First-principles data

[PBEsol] AgSbSe (space group Pnma, No. 62): atomic volume = 28 Å3/atom